HSE06 (partly with r2SCAN force constants) + T-matrix and Boltzmann transport predicts that B_In in indium gallium zinc oxide (No. 160) (ordered model, charge state 0, off-center B after relaxation, akin to a vacancy–interstitial complex, defect density 1e20 cm^-3) (remark: the same calculation in r2SCAN missed its lab check; the real, disordered material conducts heat much less well) has an average defect scattering rate of 0.5 THz phonons from the force-constant difference alone of 0.12 ns⁻¹, an average defect scattering rate of 1 THz phonons from the force-constant difference alone of 2.1 ns⁻¹, an average defect scattering rate of 1.5 THz phonons from the force-constant difference alone of 13 ns⁻¹, an average defect scattering rate of 2 THz phonons from the force-constant difference alone of 50 ns⁻¹, an average defect scattering rate of 3 THz phonons from the force-constant difference alone of 93 ns⁻¹ and an average defect scattering rate of 4 THz phonons from the force-constant difference alone of 140 ns⁻¹.
optB88-vdW//rev-vdW-DF2 gives C2H2 adsorbed on Ru/Si-terminated CsCl-type RuSi(110) (remark: the same calculation in rev-vdW-DF2 missed its lab check) an adsorption energy E_ads (negative = bound) of -1.77 eV and an E_form using CH4 gas and H2 gas as references of 2.66 eV.
HSE06 ΔSCF on r2SCAN+rVV10 geometries predicts that an O atom (bonded to 2 H, and to Al of the surface; donating an H bond to F) of intact adsorbed H2O on amorphous Al2O3 with 7.2 F per nm² (coverage 0.90 per nm²) (remark: not checked against measurements; one small patch, and a learned potential made the glass; the surface is metastable, as it has a lower form; a bond of the surface opens) has an O 1s core-level shift with respect to O bound to 2 H atoms in gaseous H2O of 1.83 eV.
optB88-vdW//rev-vdW-DF2 predicts that H(ads) on Ru(0001) with an existing CO coverage of 5.9 nm⁻² (periodic surface cell of 1.02 square nanometres) (remark: the same calculation in rev-vdW-DF2 missed its lab check on clean surfaces) has a formation energy referenced to gas-phase H2 of -0.49 eV and a weakening of adsorption relative to the clean surface (positive if weaker) of 0.06 eV.
scalar-relativistic r2SCAN predicts that the K + Ge system (two neutral atoms in free space) (for the lowest state found, signed by the polarity of the germanium end) has a dipole moment at a separation of 0.5 Å of -0.48 D, a dipole moment at a separation of 0.6 Å of -2.64 D, a dipole moment at a separation of 0.7 Å of -3.03 D, a dipole moment at a separation of 0.8 Å of -3.32 D, a dipole moment at a separation of 0.9 Å of -5.11 D and a dipole moment at a separation of 1 Å of -5.37 D.
r²SCAN predicts that an O vacancy in the near-interface region of crystalline monoclinic HfO2(001) on amorphous SiO2 (2.2 Å into the amorphous SiO2 from interface 1, total charge +1, reaction: among the atoms of Si-H-Si, a step that breaks Hf-O, Hf-O, Si-O, Si-O and Si-H and forms Si-Si and O-H) (remark: one path at one site in one model; a more direct path may be much lower; may include a change elsewhere in the stack; the products have a lower arrangement; not checked against measurements) has a reverse barrier of 1.14 eV.
transition-state theory on HSE06-D3(BJ)//r2SCAN+rVV10 gives bis(ethylbenzene)molybdenum adsorbed on a full inhibitor layer of acetylacetone (enol) (bound by Hacac + NH2* → C5H7O2* + NH3; 3.4 per nm²) on a-Si3N4 with 4.3 NH2/nm² and 4.3 NH/nm² (A = 1.16 nm², P = 10 Pa) (remark: not checked against measurements; one patch of a glass that a learned potential made; the slab has a lower form; with estimated vibrations) a common logarithm of the fraction of sites occupied by the intact molecule at equilibrium at 250 °C, disregarding reactions of -7.4.
scalar-relativistic CCSD(T) predicts that an isolated pair of neutral S and Sb atoms (lowest electronic state found, classical scattering by the repulsive part of the potential, by centre-of-mass energy) (remark: not checked against measurements) has a diffusion cross section at 100 eV of 4.33 Å², a diffusion cross section at 300 eV of 2.56 Å² and a diffusion cross section at 1000 eV of 1.33 Å².
RPBE predicts that the Σ59 (7-13)[11-2] symmetric tilt grain boundary in rock-salt TiN (remark: not checked against measurements) has a work of separation of 1.64 J/m².
HSE06//r2SCAN+rVV10 predicts that the removal of one surface atom as SiCl4(g) on rearranged form of α-cristobalite SiO2(101) with NH2, after replacing 3.7 NH2 per nm² by Cl (in-plane supercell area: 1.63 nm2) (remark: not checked against measurements; an upper bound; the surface is metastable, as it has a lower form) has an E_rem, lowest value among the sites found, any ligands sourced from the surface of 12.89 eV.
r2SCAN+rVV10 predicts that a freestanding HfO2 membrane with (-101) faces and 8 cation layers, derived from the monoclinic P21/c polymorph (each surface carrying 1 added NH3 per 35 Å²) (remark: not checked against measurements; sensitive to the arrangement of H) has an effective coordination number (ECoN) of cation layer 7 from the higher-vacuum-level surface of 6.8 and an effective coordination number (ECoN) of cation layer 8 from the higher-vacuum-level surface of 5.7.
r2SCAN+rVV10 on rescaled rev-vdW-DF2 geometries predicts that one Nb atom filling a single Ti vacancy 4.7 Å beneath the Si-terminated (111) facet of TiSi2 (C54) (unit cell with a < b < c) (remark: the same calculation in rev-vdW-DF2 missed its lab check on pure metals; the clean surface is partly reconstructed; run without spin, though it may be magnetic) has a formation energy of substitutional Nb on the Ti site (referenced to the elemental solids) of 0.03 eV.
r²SCAN gives an O atom (bonded to 3 In and 1 Zn at 2.04 to 2.13 Å) in amorphous In-Zn oxide (In:Zn = 5:1) (defect-free, quenched sample 1) (remark: such values missed their lab check; a learned potential made the glass) a nuclear quadrupole coupling constant C_Q of ¹⁷O of -3.00 MHz and an asymmetry parameter of the nuclear quadrupole interaction of 0.60.
harmonic transition-state theory on r2SCAN+rVV10//rev-vdW-DF2 gives the reaction SiH2I* → SiH2* + I* on Ni-terminated δ-Ni2Si(100) (axes b < a < c) (remark: the same calculation in rev-vdW-DF2 missed its lab check on barriers) a common logarithm of the rate constant of the back reaction in s⁻¹ per site, at 300 °C and unit coverages of 6.3.
RPBE//rev-vdW-DF2 gives the reaction CHCHCHCHCH* → CHCHCHCHC* + H* on Co(0001) a forward activation barrier from the adsorbed reactant of 0.37 eV.
DD-RSH-CAM gives Fe_i in HZO (No. 2) (ordered alloy) (remark: a lower state may be missing; less sure for a partly filled d or f shell; this method missed its lab check) a transition level ε(+/0) measured from the VBM of 5.52 eV, a transition level ε(+/0) measured down from the CBM of 1.00 eV, a transition level ε(0/2-) measured from the VBM of 6.11 eV and a transition level ε(0/2-) measured down from the CBM of 0.41 eV.